| crystal | space group | functional | cell volume per atom [Å^3/atom] |
|---|---|---|---|
| Ge5Si3 | Pmm2 | MACE-MPA-0 (machine-learned potential) | 22.1 |